First-principles data

RhIn2S4 [Imma], neutral indium vacancy (V_In) (4-fold site), calculated in a cell of 28 atoms
functional: HISS
DOS within ~0.4 eV of EF: 0.121 states/eV per atom

Nb4InTe4Se4 [F-43m], (001) surface, 5.5 Å film
functional: r2SCAN+D3(BJ)-ATM
E_vac − EF: 4.90 eV

WAu(110) slab [Pm-3m], 18.1 Å slab
functional: r2SCAN meta-GGA
DOS within ~0.2 eV of EF: 0.978 states/eV per atom

KBS2 [R-3c], (11-20) surface, 7.8 Å film
functional: HSE12s
calculated minimum vertical band gap: 3.928 eV

Au5Ga2SnPb [Cm]
functional: r2SCAN meta-GGA
formation energy per atom: -0.14 eV atom⁻¹

InBiSe2 [Cm]
functional: r2SCAN meta-GGA
bulk modulus B0: 24 GPa

Mo2AlSiGe2 [Amm2]
functional: DFT (PBEsol)
DOS within ~0.4 eV of EF: 0.401 states/eV per atom
enthalpy of mixing ΔH_mix from the I4mm end members MoAlGe and MoSiGe: -13.88 meV per atom

Co6ZrSi4 [P-6m2], neutral Si-on-Co antisite (12-fold site), 33-atom cell, from the pure elements
functional: r2SCAN+rVV10
E_f: 0.85 eV

Cs2SnCl4Br2 [I4/mmm], iodine atom occupying a chlorine lattice site (I_Cl), sublattice concentration 1/16
functional: DFT (PBEsol)
substitution energy E_sub: 0.81 eV

Cu11In9 [P2/m], Pb substituting for In (site 1 of 5), 1 in 18
functional: MACE-MPA-0 (machine-learned potential)
substitution energy E_sub: 0.67 eV

scheelite scandium orthovanadate(001) slab, 13.2 Å slab
functional: HSE06 hybrid DFT
E_surf: 0.52 J m⁻²

Ta2Cr(001) slab [I4/mmm], 4.8 Å slab
functional: r2SCAN+rVV10
remark: doubtful
E_vac − EF: 3.85 eV

SrAg2Te2 [P-3m1], (11-20) surface, 6.9 Å film
functional: r2SCAN meta-GGA
E_surf: 0.40 J m⁻²

Fe2CoNi2 [R-3m]
functional: DFT (PBEsol)
atomic volume: 10.7 Å3/atom

CaFAt [P4/nmm], sheet, 3 layers
functional: HSE06+D3
valence band maximum below the vacuum level: 6.31 eV

V10Mn [C2/m]
functional: DFT (PBEsol)
bulk modulus B0: 207 GPa

Zr2AuAg [P4/mmm]
functional: EAM (force field)
remark: without LO-TO splitting
maximum zone-center phonon frequency (no LO-TO splitting): 173 1/cm

Cd5HgS3Te2Se [Cm]
functional: HSE06 hybrid DFT
remark: doubtful: it includes the strain energy of another functional's geometry
enthalpy of mixing ΔH_mix from the Cm end members Cd5HgS3Te3 and Cd5HgS3Se3: -3.875 meV per atom

double perovskite Cs2NaInBr6, neutral oxygen at an interstitial site (O_i), 30 atoms per supercell, pure elements as reference
functional: r2SCAN+D4
remark: doubtful: it includes the strain energy of another functional's geometry
E_f: 0.47 eV

Sc6GeTe5(010) slab [C2/m], 12.2 Å slab
functional: r2SCAN meta-GGA
DOS within ~0.2 eV of EF: 0.700 states/eV per atom

HfZrTiS6, sheet
functional: r2SCAN meta-GGA
valence band maximum below the vacuum level: 6.56 eV

Co3IrPt4Si4 [I-42m]
functional: SOGGA11
calculated band gap Eg: 0.00 eV

Ti5In [Amm2], (010) surface, 4.4 Å film
functional: r2SCAN+D3(BJ)
E_surf: 2.09 J m⁻²

BeZn4Se3Te2 [Imm2]
functional: PET-OMAD-S+D3(BJ) (machine-learned potential)
bulk modulus B0: 65 GPa

zirconium disilicide [C2/c], zinc atom occupying a silicon lattice site (Zn_Si) (next to 2 Si and 6 Zr), sublattice concentration 1/20
functional: DFT (PBEsol)
DOS within ~0.4 eV of EF: 0.214 states/eV per atom

Ba7Sr4Ca, (10-10) film, about 12 Å thick (on the ordered crystal's own axes), with Rb for the outermost Ba
functional: HSE06 hybrid DFT
calculated band gap Eg: 0.00 eV

Ca4Zn2Cd2As3P [Pm]
functional: HSE06 hybrid DFT
atomic volume: 24.2 Å3/atom

FrTlCl3, (110)-oriented slab, thickness ≈ 8 Å, F substituted for the outermost Cl
functional: HSEsol
calculated minimum vertical band gap: 3.245 eV

stannite-type CuZn2InS4, cadmium atom occupying a zinc lattice site (Cd_Zn), 10% Cd doping
functional: HSE06 hybrid DFT
lattice parameter along the a axis: 5.510 Å
lattice constant c: 11.06 Å
average of the 4 shortest interatomic distances from the doping site: 2.522 Å
ΔV_atom/V_atom: 1.245 %

Sr3InAlSi2 [Imm2], (010) surface, 9.5 Å film
functional: DFT (PBEsol)
DOS within ~0.2 eV of EF: 0.572 states/eV per atom

BaCu2GaS4 [I-42m]
functional: HSE12
calculated band gap Eg: 0.00 eV

TiRu3Al2 [P4/mmm], neutral ruthenium vacancy (V_Ru) (next to 8 Al), 24 atoms per supercell, pure elements as reference
functional: r2SCAN meta-GGA
E_f: 1.62 eV